Relaxed structures from a DFT study of S on Sb's site at the Sb core of the 90° Shockley partial in GaSb (F-43m)

They can include metastable forms and reference structures, such as a clean host or a free molecule. Learned potentials proposed many of the starting structures, and made any amorphous part.

The defect in the dipole's cell (Ga288SSb287, charge -1), relaxed in r2SCAN:
576
Lattice="21.2393 -21.3152 0.0118 23.7565 21.3152 -0.032 0 0 17.3492" pbc="T T T"
Sb 22.116 -18.215 0.012
Ga 24.59 -17.312 0.012
Sb 24.484 -14.655 0.008
Ga 19.464 -13.768 0.008
Ga 26.95 -13.717 0.002
Sb 11.875 -11.135 0.013
Sb 19.436 -11.104 0.008
Sb 26.92 -11.076 0
Ga 21.947 -10.215 0.005
Sb 21.983 -7.555 0.008
Sb 29.429 -7.56 -0.005
Ga 16.98 -6.661 0.001
Ga 24.491 -6.659 0.005
Ga 31.92 -6.702 0.011
Ga 9.309 -6.631 0.015
Sb 31.986 -4.062 0.018
Sb 39.235 -4.119 -0.002
Sb 9.22 -3.965 0.019
Sb 17.105 -3.997 -0.003
Sb 24.608 -4.001 0.009
Ga 4.159 -3.108 0.016
Ga 19.656 -3.116 0.005
Ga 27.115 -3.095 0.004
Sb 20.005 -0.467 0.007
Sb 27.421 -0.445 -0.006
Ga 1.239 0.442 0.032
Ga 22.519 0.451 -0.005
Sb 38.315 2.996 -0.019
Sb 22.843 3.098 0.003
Sb 30.391 3.089 0.002
Sb 15.512 3.234 0.001
Ga 33.009 3.856 0.019
Ga 25.365 4.006 0.007
Ga 17.991 4.054 0.002
Sb 33.075 6.56 0.003
Sb 18.063 6.687 0.002
Sb 25.493 6.664 0.001
Ga 28.015 7.548 0.006
Ga 35.608 7.473 -0.016
Ga 20.549 7.561 -0.003
Sb 20.576 10.206 -0.003
Sb 28.061 10.21 -0.002
Ga 15.603 11.077 0.005
Ga 23.063 11.102 -0.01
Ga 30.582 11.087 0.007
Sb 15.575 13.717 0.024
Sb 23.03 13.756 -0.014
Sb 30.56 13.758 -0.008
Ga 18.062 14.569 -0.012
Ga 25.521 14.65 -0.015
Sb 25.422 17.308 -0.022
Ga 20.424 18.171 -0.018
Ga 34.476 -3.243 0.09
Sb 3.783 -0.452 0.098
Ga 8.603 0.43 0.079
Sb 34.899 -0.653 0.202
Ga 14.949 0.673 0.345
Ga 12.659 0.662 1.344
Sb 37.577 -0.581 1.95
Sb 13.232 -3.871 2.004
Sb 11.872 3.155 2.024
Sb 30.631 -11.086 2.143
Ga 13.176 -6.564 2.093
Ga 38.033 -3.168 2.145
Ga 15.86 -3.053 2.146
Sb 31.066 -0.49 2.122
Ga 42.531 0.46 2.138
Ga 36.923 3.815 2.145
Ga 7.028 4.058 2.122
Ga 14.281 4.151 2.133
Sb 36.877 6.532 2.147
Ga 9.416 7.6 2.096
Sb 21.674 17.28 2.147
Ga 24.139 18.189 2.146
Sb 18.366 -18.208 2.165
Ga 20.857 -17.305 2.175
Sb 20.742 -14.651 2.173
Sb 28.189 -14.618 2.153
Ga 15.643 -13.819 2.175
Ga 23.235 -13.762 2.172
Sb 15.647 -11.127 2.168
Sb 23.197 -11.106 2.171
Ga 33.132 -10.267 2.156
Ga 10.624 -10.187 2.186
Ga 18.17 -10.222 2.18
Ga 25.687 -10.204 2.172
Sb 25.716 -7.553 2.172
Sb 33.128 -7.641 2.159
Sb 10.639 -7.484 2.177
Sb 18.211 -7.547 2.188
Ga 35.598 -6.758 2.236
Ga 20.739 -6.666 2.181
Ga 28.211 -6.67 2.163
Sb 5.466 -3.975 2.195
Sb 20.865 -4.003 2.19
Sb 28.31 -4.017 2.164
Ga 23.392 -3.1 2.179
Ga 30.804 -3.142 2.177
Ga 7.972 -3.026 2.231
Sb 16.41 -0.435 2.249
Sb 23.685 -0.447 2.188
Ga 18.903 0.442 2.211
Ga 5.089 0.456 2.25
Ga 26.212 0.469 2.162
Sb 34.277 2.958 2.222
Sb 4.593 3.1 2.17
Sb 19.141 3.098 2.176
Sb 26.606 3.11 2.176
Ga 21.638 3.995 2.177
Ga 29.171 3.985 2.189
Sb 21.759 6.651 2.168
Sb 29.279 6.651 2.175
Sb 14.346 6.763 2.166
Ga 31.836 7.479 2.191
Ga 16.84 7.57 2.165
Ga 24.258 7.557 2.171
Sb 16.85 10.204 2.168
Sb 24.305 10.216 2.165
Sb 31.869 10.179 2.169
Ga 19.334 11.08 2.168
Ga 26.81 11.112 2.165
Sb 19.3 13.721 2.165
Sb 26.793 13.774 2.159
Ga 21.771 14.63 2.154
Ga 29.303 14.673 2.166
Sb 23.795 20.847 2.159
Sb 35.587 -4.127 2.295
Ga 33.601 0.346 2.332
Sb 7.68 -0.361 2.416
Sb 12.668 -0.384 3.876
Ga 12.083 -2.982 4.227
Ga 38.728 0.419 4.163
Ga 10.668 4.112 4.223
Sb 22.117 -18.207 4.346
Ga 24.594 -17.308 4.349
Sb 16.966 -14.665 4.339
Sb 24.476 -14.658 4.342
Ga 19.475 -13.771 4.342
Ga 26.954 -13.766 4.337
Sb 11.882 -11.129 4.349
Sb 19.446 -11.109 4.342
Sb 26.907 -11.12 4.336
Ga 14.393 -10.176 4.327
Ga 21.954 -10.221 4.341
Ga 29.389 -10.245 4.319
Sb 21.992 -7.561 4.342
Sb 29.387 -7.614 4.33
Sb 14.413 -7.479 4.303
Ga 31.886 -6.832 4.325
Ga 24.495 -6.658 4.34
Sb 31.895 -4.219 4.32
Sb 39.226 -4.059 4.331
Sb 24.618 -4.003 4.339
Ga 4.128 -3.119 4.35
Ga 27.124 -3.105 4.332
Sb 27.396 -0.452 4.329
Sb 41.294 -0.468 4.264
Ga 29.899 0.43 4.28
Ga 1.256 0.457 4.333
Sb 15.427 3.103 4.279
Sb 22.855 3.101 4.347
Sb 38.32 3.062 4.308
Sb 8.201 3.229 4.326
Ga 17.913 3.986 4.334
Ga 25.379 4.009 4.344
Ga 40.83 3.989 4.302
Sb 18.027 6.641 4.334
Sb 10.652 6.742 4.251
Sb 25.508 6.671 4.337
Ga 20.519 7.526 4.334
Ga 35.628 7.482 4.324
Ga 13.125 7.609 4.334
Ga 28.032 7.566 4.338
Sb 13.12 10.232 4.337
Sb 20.561 10.176 4.33
Sb 28.087 10.236 4.331
Ga 15.62 11.048 4.346
Ga 23.046 11.089 4.331
Ga 30.618 11.124 4.333
Sb 23.018 13.744 4.325
Sb 30.628 13.817 4.325
Ga 18.06 14.611 4.331
Ga 25.507 14.638 4.323
Sb 25.401 17.294 4.317
Ga 20.428 18.197 4.306
Ga 16.959 -6.618 4.355
Ga 9.394 -6.514 4.355
Sb 17.048 -3.944 4.368
Sb 9.42 -3.799 4.359
Ga 19.622 -3.093 4.357
Sb 3.766 -0.46 4.354
Sb 19.975 -0.444 4.442
Ga 15.152 0.428 4.397
Ga 22.519 0.451 4.395
Sb 30.429 3.054 4.356
Ga 33.065 3.85 4.414
Sb 33.094 6.556 4.382
Sb 15.606 13.675 4.364
Ga 34.314 -3.278 4.47
Ga 8.79 0.662 4.69
Sb 33.845 -0.682 4.907
Ga 11.072 0.651 5.697
Sb 31.239 -0.649 6.281
Sb 37.731 -0.497 6.408
Ga 42.523 0.452 6.443
Sb 11.814 3.144 6.372
Ga 9.424 7.582 6.441
Sb 18.356 -18.213 6.513
Ga 20.851 -17.315 6.519
Sb 20.737 -14.657 6.517
Sb 28.184 -14.61 6.522
Ga 15.7 -13.76 6.508
Ga 23.232 -13.77 6.516
Sb 15.674 -11.086 6.493
Sb 23.192 -11.112 6.514
Sb 30.632 -11.096 6.486
Ga 10.627 -10.189 6.519
Ga 18.195 -10.206 6.509
Ga 25.682 -10.215 6.504
Ga 33.119 -10.236 6.518
Sb 25.708 -7.565 6.509
Sb 33.116 -7.611 6.523
Sb 10.639 -7.489 6.521
Sb 18.234 -7.542 6.506
Ga 35.61 -6.797 6.545
Ga 20.759 -6.662 6.511
Ga 28.203 -6.695 6.502
Ga 13.173 -6.566 6.493
Sb 28.281 -4.051 6.506
Sb 5.438 -4.006 6.508
Sb 20.887 -4.004 6.509
Sb 13.22 -3.872 6.483
Ga 30.776 -3.244 6.474
Ga 37.983 -3.162 6.485
Ga 7.933 -3.054 6.508
Ga 23.417 -3.102 6.513
Sb 23.77 -0.455 6.536
Ga 26.289 0.468 6.527
Sb 4.588 3.114 6.511
Sb 19.111 3.09 6.51
Sb 26.619 3.115 6.513
Ga 14.297 4.013 6.465
Ga 21.621 3.984 6.506
Ga 29.174 3.993 6.499
Ga 37.043 3.963 6.51
Ga 7.035 4.069 6.522
Sb 21.75 6.643 6.504
Sb 36.948 6.635 6.495
Sb 14.323 6.664 6.486
Sb 29.281 6.658 6.507
Ga 16.811 7.533 6.503
Ga 24.251 7.547 6.5
Ga 31.83 7.504 6.53
Sb 16.84 10.174 6.515
Sb 24.299 10.206 6.498
Sb 31.866 10.195 6.509
Ga 19.326 11.061 6.494
Ga 26.804 11.098 6.496
Sb 19.304 13.705 6.484
Sb 26.78 13.759 6.491
Ga 21.77 14.639 6.491
Ga 29.286 14.649 6.484
Sb 21.672 17.295 6.48
Ga 24.142 18.203 6.484
Sb 23.826 20.865 6.476
Sb 35.585 -4.173 6.579
Ga 15.813 -3.013 6.56
Sb 7.339 -0.437 6.616
Ga 18.667 0.448 6.596
Ga 4.858 0.452 6.561
Sb 34.522 3.033 6.596
Sb 16.066 -0.351 6.747
Ga 35.276 0.459 6.817
Sb 11.072 -0.415 8.206
Sb 14.448 -7.529 8.641
Sb 39.228 -4.106 8.628
Ga 11.717 -3.01 8.553
Sb 27.601 -0.455 8.631
Sb 41.398 -0.473 8.637
Ga 30.21 0.443 8.604
Ga 38.908 0.418 8.571
Sb 30.479 3.089 8.645
Ga 10.681 4.094 8.56
Sb 10.643 6.723 8.611
Ga 18.066 14.573 8.646
Ga 20.42 18.179 8.648
Sb 22.114 -18.212 8.692
Ga 24.589 -17.311 8.69
Sb 16.969 -14.653 8.685
Sb 24.484 -14.653 8.686
Ga 19.477 -13.76 8.689
Ga 26.951 -13.715 8.679
Sb 11.883 -11.12 8.693
Sb 19.445 -11.095 8.686
Sb 26.922 -11.072 8.677
Ga 14.406 -10.21 8.669
Ga 21.955 -10.209 8.684
Ga 29.414 -10.197 8.655
Sb 29.437 -7.552 8.671
Sb 21.993 -7.548 8.686
Ga 16.986 -6.655 8.678
Ga 24.503 -6.653 8.683
Ga 31.929 -6.684 8.689
Ga 9.31 -6.631 8.689
Sb 9.22 -3.964 8.694
Sb 17.111 -3.992 8.674
Sb 24.63 -3.992 8.685
Sb 31.986 -4.036 8.689
Ga 4.158 -3.106 8.692
Ga 19.663 -3.111 8.682
Ga 27.146 -3.092 8.677
Sb 20.018 -0.463 8.686
Ga 1.235 0.446 8.726
Ga 22.538 0.449 8.677
Sb 38.339 3.044 8.679
Sb 8.264 3.111 8.66
Sb 22.845 3.099 8.675
Sb 15.508 3.234 8.676
Ga 33.098 3.847 8.741
Ga 25.367 4.006 8.671
Ga 40.835 3.999 8.668
Ga 17.985 4.058 8.676
Sb 33.106 6.559 8.693
Sb 18.059 6.69 8.674
Sb 25.493 6.663 8.671
Ga 28.015 7.546 8.67
Ga 35.63 7.494 8.668
Ga 13.126 7.574 8.651
Ga 20.545 7.563 8.67
Sb 13.12 10.205 8.662
Sb 20.575 10.207 8.667
Sb 28.062 10.209 8.667
Ga 15.611 11.053 8.686
Ga 23.061 11.107 8.665
Ga 30.581 11.094 8.668
Sb 15.592 13.687 8.712
Sb 23.029 13.76 8.66
Sb 30.56 13.763 8.661
Ga 25.52 14.655 8.661
Sb 25.419 17.312 8.655
Ga 34.501 -3.277 8.798
Sb 3.78 -0.45 8.781
Ga 8.601 0.431 8.755
Ga 14.942 0.674 9.02
Sb 35.04 -0.704 9.239
Ga 12.654 0.662 10.02
Sb 37.625 -0.664 10.61
Sb 13.232 -3.869 10.679
Sb 11.87 3.154 10.699
Sb 28.189 -14.614 10.83
Sb 15.648 -11.128 10.847
Sb 23.203 -11.102 10.849
Sb 30.629 -11.079 10.823
Ga 33.123 -10.25 10.842
Ga 28.224 -6.658 10.842
Ga 13.177 -6.561 10.77
Sb 28.325 -4.005 10.85
Ga 38.04 -3.271 10.816
Ga 15.86 -3.052 10.82
Sb 23.754 -0.447 10.845
Ga 42.492 0.449 10.847
Ga 26.319 0.456 10.803
Sb 4.595 3.101 10.846
Sb 19.14 3.101 10.847
Sb 26.621 3.108 10.827
Ga 21.636 3.999 10.846
Ga 29.182 3.972 10.824
Ga 7.029 4.061 10.799
Ga 14.28 4.15 10.809
Sb 36.879 6.53 10.832
Sb 29.285 6.646 10.828
Sb 21.757 6.654 10.84
Sb 14.347 6.76 10.842
Ga 31.827 7.515 10.842
Ga 9.415 7.605 10.775
Ga 16.843 7.562 10.844
Ga 24.256 7.558 10.839
Sb 24.304 10.216 10.836
Sb 31.864 10.204 10.833
Ga 19.334 11.081 10.836
Ga 26.809 11.112 10.834
Sb 19.301 13.722 10.829
Sb 26.792 13.774 10.832
Ga 21.771 14.634 10.829
Ga 29.301 14.674 10.837
Sb 21.666 17.284 10.818
Ga 24.131 18.192 10.821
Sb 23.769 20.848 10.846
Sb 18.372 -18.213 10.862
Ga 20.862 -17.306 10.863
Sb 20.743 -14.651 10.856
Ga 15.647 -13.822 10.856
Ga 23.237 -13.759 10.852
Ga 10.626 -10.18 10.864
Ga 18.171 -10.221 10.857
Ga 25.693 -10.197 10.85
Sb 33.116 -7.618 10.853
Sb 10.64 -7.479 10.853
Sb 18.215 -7.545 10.864
Sb 25.728 -7.545 10.851
Ga 35.604 -6.812 10.924
Ga 20.745 -6.663 10.856
Sb 5.465 -3.975 10.868
Sb 20.877 -3.998 10.865
Ga 23.409 -3.095 10.853
Ga 30.822 -3.135 10.866
Ga 7.971 -3.027 10.906
Sb 31.171 -0.494 10.89
Sb 16.408 -0.434 10.92
Ga 18.899 0.445 10.879
Ga 5.091 0.457 10.93
Ga 36.923 3.811 10.857
Sb 16.855 10.192 10.85
Sb 35.6 -4.185 10.989
Sb 34.286 2.93 10.984
Sb 7.681 -0.362 11.093
Ga 33.683 0.295 11.261
Sb 12.668 -0.384 12.55
Ga 12.083 -2.982 12.902
Ga 10.668 4.111 12.898
Sb 10.652 6.74 12.925
Sb 22.129 -18.205 13.026
Ga 24.604 -17.299 13.027
Sb 16.946 -14.692 13.021
Sb 24.488 -14.646 13.019
Ga 19.46 -13.784 13.023
Ga 26.966 -13.743 13.013
Sb 11.881 -11.132 13.027
Sb 19.439 -11.119 13.019
Sb 26.93 -11.09 13.013
Ga 14.389 -10.179 13.005
Ga 21.949 -10.223 13.018
Ga 29.414 -10.194 12.998
Sb 21.994 -7.562 13.018
Sb 14.412 -7.482 12.978
Sb 29.435 -7.548 13.012
Ga 24.499 -6.654 13.017
Ga 31.933 -6.702 13.023
Ga 16.957 -6.62 13.029
Ga 9.393 -6.512 13.03
Sb 31.975 -4.052 13.037
Sb 39.24 -4.094 13.015
Sb 24.629 -3.997 13.018
Sb 17.049 -3.945 13.04
Sb 9.419 -3.799 13.034
Ga 4.123 -3.122 13.024
Ga 19.623 -3.092 13.026
Ga 27.139 -3.093 13.02
Sb 3.763 -0.462 13.028
Sb 41.192 -0.487 12.951
Sb 27.446 -0.443 13.017
Ga 38.552 0.332 13.014
Ga 22.532 0.45 13.036
Ga 1.252 0.455 13.008
Ga 29.96 0.47 13.025
Sb 38.292 3.001 13.004
Sb 15.43 3.1 12.952
Sb 22.858 3.101 13.01
Sb 30.396 3.102 13.025
Sb 8.203 3.227 13.001
Ga 17.916 3.984 13.01
Ga 25.383 4.004 13.002
Ga 40.807 3.958 12.994
Sb 18.03 6.638 13.013
Sb 33.068 6.622 13.033
Sb 25.508 6.668 13.001
Ga 20.521 7.53 13.008
Ga 35.62 7.478 13.006
Ga 13.124 7.606 13.008
Ga 28.032 7.559 12.998
Sb 13.119 10.229 13.01
Sb 20.56 10.18 13.004
Sb 28.086 10.231 12.997
Ga 15.623 11.032 13.028
Ga 23.047 11.088 13.004
Ga 30.612 11.133 13.003
Sb 23.016 13.742 12.999
Sb 30.625 13.823 12.998
Ga 18.066 14.587 13.003
Ga 25.506 14.636 12.997
Sb 25.396 17.291 12.99
Ga 20.425 18.193 12.985
Ga 34.421 -3.107 13.125
Sb 19.983 -0.444 13.099
Ga 15.152 0.427 13.069
Ga 32.986 3.95 13.072
Sb 15.613 13.654 13.055
S 34.601 -0.721 13.204
Ga 8.793 0.661 13.365
Ga 11.075 0.652 14.372
Sb 11.816 3.144 15.046
Ga 42.487 0.428 15.103
Ga 14.3 4.008 15.138
Ga 9.426 7.586 15.113
Sb 23.807 20.86 15.142
Sb 18.355 -18.229 15.189
Ga 20.848 -17.319 15.192
Sb 20.736 -14.66 15.192
Sb 28.187 -14.607 15.196
Ga 15.637 -13.825 15.183
Ga 23.232 -13.766 15.189
Sb 15.645 -11.133 15.166
Sb 23.197 -11.107 15.188
Sb 30.635 -11.091 15.159
Ga 10.623 -10.188 15.194
Ga 18.17 -10.234 15.182
Ga 25.689 -10.201 15.178
Ga 33.119 -10.231 15.185
Sb 18.22 -7.563 15.178
Sb 33.118 -7.602 15.194
Sb 10.637 -7.488 15.196
Sb 25.722 -7.547 15.185
Ga 35.595 -6.753 15.197
Ga 20.745 -6.674 15.182
Ga 28.218 -6.656 15.181
Ga 13.171 -6.567 15.167
Sb 35.627 -4.123 15.24
Sb 5.438 -4.01 15.182
Sb 20.876 -4.013 15.179
Sb 28.318 -4.005 15.194
Sb 13.22 -3.873 15.157
Ga 38.069 -3.154 15.19
Ga 7.932 -3.056 15.182
Ga 23.404 -3.108 15.182
Ga 30.813 -3.129 15.204
Ga 15.813 -3.013 15.232
Sb 23.737 -0.458 15.192
Sb 31.161 -0.495 15.177
Ga 33.75 0.264 15.246
Ga 4.863 0.451 15.231
Ga 26.242 0.475 15.176
Sb 34.281 2.929 15.182
Sb 4.594 3.113 15.186
Sb 19.117 3.088 15.182
Sb 26.597 3.119 15.184
Ga 36.913 3.798 15.177
Ga 21.628 3.982 15.176
Ga 29.143 4.011 15.187
Ga 7.039 4.071 15.196
Sb 36.876 6.52 15.169
Sb 21.753 6.643 15.176
Sb 14.326 6.659 15.157
Sb 29.267 6.672 15.18
Ga 16.813 7.529 15.182
Ga 24.256 7.542 15.172
Ga 31.811 7.53 15.201
Sb 16.842 10.171 15.198
Sb 24.301 10.201 15.17
Sb 31.857 10.213 15.182
Ga 19.327 11.061 15.173
Ga 26.806 11.091 15.169
Sb 19.302 13.703 15.168
Sb 26.78 13.753 15.163
Ga 21.769 14.635 15.167
Ga 29.286 14.645 15.162
Sb 21.67 17.289 15.158
Ga 24.138 18.2 15.159
Sb 37.507 -0.595 15.251
Sb 7.343 -0.439 15.288
Ga 18.672 0.446 15.261
Sb 16.069 -0.352 15.416
Sb 11.075 -0.415 16.88
Ga 11.717 -3.01 17.227
Ga 38.893 0.365 17.243
Ga 10.683 4.093 17.233
Ga 14.396 -10.222 17.338
Ga 29.411 -10.203 17.328
Sb 14.443 -7.538 17.312
Sb 41.394 -0.487 17.313
Ga 29.941 0.462 17.302
Sb 8.266 3.11 17.334
Ga 40.801 3.987 17.32
Sb 10.645 6.722 17.281
Ga 13.129 7.569 17.319
Sb 13.123 10.199 17.324
Sb 16.953 -14.667 17.353
